Computed values

[r²SCAN] scandium titanium oxide Sc2Ti2O7 in C2/m (remark: doubtful): electron effective mass m* = 3.15 mₑ
[PBE+D3(BJ)] Cl6GePb in P312: electron effective mass m* = 1.35 mₑ
[GGA-PBEsol] Ge2HfN8Si3 in C2, -1% isotropic strain within the (001) plane: electron effective mass m* = 0.45 mₑ
[GGA-PBE] MgGeO3 in C2/m: electron effective mass m* = 0.34 mₑ